Computed values

With DFT-r2SCAN, we obtain for TiGaTa2C4 [P2/m] a resistivity ρ at 300 K of 29.0 uOhm cm.

Calculations on BaNiCuSi [P-6m2] with DFT-r2SCAN yield a resistivity ρ at 300 K of 20.5 uOhm cm.

Calculations on RuIr3 [Cmmm] with DFT-PBEsol yield a resistivity ρ at 300 K of 5.4 uOhm cm.

Calculations on ordered Ta0.75Nb0.25 [Cmcm] with DFT-r2SCAN yield a resistivity ρ at 300 K of 21.0 uOhm cm.

Calculations on AlZr2Ti [P4/mmm] with DFT-PBEsol yield a resistivity ρ at 300 K of 51.5 uOhm cm.

With DFT-PBEsol, we obtain for Sc6Sn2C [P-3m1] a resistivity ρ at 300 K of 76.3 uOhm cm.

Calculations on Y6AlSn [P4/mmm] with DFT-r2SCAN yield a resistivity ρ at 300 K of 107.1 uOhm cm.

With DFT-r2SCAN, we obtain for Ti2V2W3 [R-3m] a resistivity ρ at 300 K of 34.4 uOhm cm.

With DFT-r2SCAN, we obtain for CaVB4 [P6/mmm] (in the unit cell of CaNbB4) a resistivity ρ at 300 K of 30.5 uOhm cm.

With DFT-PBEsol, we obtain for Y3CuIn2Al3 [P-62m] a resistivity ρ at 300 K of 37.9 uOhm cm.

Calculations on Co3NiSi8 [Pm-3m] with DFT-r2SCAN yield a resistivity ρ at 300 K of 8.2 uOhm cm.

With DFT-PBEsol, we obtain for LaPtGe2Si [I4mm] (in the unit cell of LaNiGe2Si) a resistivity ρ at 300 K of 18.8 uOhm cm.

Calculations on Zr2CuAs4 [P-4m2] with DFT-PBEsol yield a resistivity ρ at 300 K of 17.2 uOhm cm.

Calculations on TaCu [Cmcm] with DFT-r2SCAN yield a resistivity ρ at 300 K of 39.4 uOhm cm.

With DFT-PBEsol, we obtain for ScIr2In [P4/mmm] a resistivity ρ at 300 K of 9.7 uOhm cm.

With DFT-PBEsol, we obtain for NiRhAl2 [P3m1] a resistivity ρ at 300 K of 15.7 uOhm cm.